First-principles data

[DFT-r2SCAN] Pd21Ge8 (101) in I41/a, no. 88: surface energy per unit area = 1.41 J m-2
[DFT-r2SCAN] LaPd2Al2 in P4/nmm, (100) surface: surface energy per unit area = 1.26 J m-2
[DFT-r2SCAN] ZnNi3Ce2Si4 (111) in P-4m2, no. 115: surface energy per unit area = 1.61 J m-2
[DFT-r2SCAN] ZnRh2O4 (zinc rhodate) in Fd-3m, no. 227, (311) surface plane: surface energy per unit area = 1.87 J m-2
[DFT-r2SCAN] BiSr2TlO6 (100) in C2/m, no. 12, a different cut (remark: may be polar): surface energy per unit area = 1.12 J m-2
[DFT-r2SCAN] PuPd8 in I4/mmm, (110) surface: surface energy per unit area = 1.56 J m-2
[r2SCAN+rVV10] HfH2Te (11-20) in R3m, no. 160: surface energy per unit area = 0.80 J m-2
[DFT-r2SCAN] SnZrDy (001) in I4/mmm, no. 139: surface energy per unit area = 0.80 J m-2
[DFT-r2SCAN] Cd2HgTe3 (310) in Cmc21, no. 36: surface energy per unit area = 0.19 J m-2
[r2SCAN+rVV10] Sc3BiS6 (100) in Fdd2, no. 43: surface energy per unit area = 0.52 J m-2
[DFT-r2SCAN] scheelite-type ScVO4 in I41/a, (101) surface: surface energy per unit area = 0.93 J m-2
[DFT-r2SCAN] CuHf2Si4 (010) in Cmcm, no. 63: surface energy per unit area = 1.83 J m-2
[DFT-PBEsol] Al4V2Sc (001) in I4/mmm, no. 139: surface energy per unit area = 2.03 J m-2
[DFT-r2SCAN] GaZr3O (132) in Cmcm, no. 63: surface energy per unit area = 1.85 J m-2
[r2SCAN+rVV10] MoGe2 (molybdenum digermanide) in Pnma, no. 62, (102) surface plane: surface energy per unit area = 1.89 J m-2
[r2SCAN+rVV10] Ru2Ta (210) in Pnma, no. 62: surface energy per unit area = 3.09 J m-2
[r2SCAN+rVV10] Pd20Te7 (0001) in R-3, no. 148: surface energy per unit area = 1.15 J m-2
[r2SCAN+rVV10] Zr2Si (dizirconium silicide) in I4/mcm, no. 140, (332) surface plane: surface energy per unit area = 2.36 J m-2
[r2SCAN+rVV10] Zn2SiTe4 in I-4, (110) surface: surface energy per unit area = 0.68 J m-2
[DFT-r2SCAN] NiCoSi (013) in Pnma, no. 62: surface energy per unit area = 1.98 J m-2
[DFT-r2SCAN] Ta3HfC2 (10-11) in P-3m1, no. 164: surface energy per unit area = 2.60 J m-2
[r2SCAN+rVV10] InAgGeS4 (101) in I-4, no. 82: surface energy per unit area = 0.61 J m-2
[DFT-r2SCAN] double perovskite OsSm2LiO6 (011) (remark: may be polar): surface energy per unit area = 1.28 J m-2
[r2SCAN+rVV10] HgTeSe2 (110) in P42/ncm, no. 138: surface energy per unit area = 0.30 J m-2
[DFT-r2SCAN] Al4Fe3Mn (103) in P4/mmm, no. 123: surface energy per unit area = 1.72 J m-2
[DFT-r2SCAN] La2InO2 in I4/mmm, (001) surface: surface energy per unit area = 0.83 J m-2
[DFT-r2SCAN] Be4Ru (120) in I4/m, no. 87: surface energy per unit area = 2.16 J m-2
[DFT-r2SCAN] MgGaAl in Pnma, (112) surface: surface energy per unit area = 0.78 J m-2
[r2SCAN+rVV10] Si5O(PO4)6 (silicon oxide phosphate) in R-3, no. 148, (10-11) surface plane: surface energy per unit area = 1.45 J m-2
[DFT-r2SCAN] MoTiN2 (012) in Pmmn, no. 59: surface energy per unit area = 2.20 J m-2
[DFT-r2SCAN] SnTiO4 (010) in Cmmm, no. 65: surface energy per unit area = 1.03 J m-2
[r2SCAN+rVV10] BiTeSe3 in P21/m, (11-1) surface (remark: perhaps lowered by a distortion): surface energy per unit area = 0.20 J m-2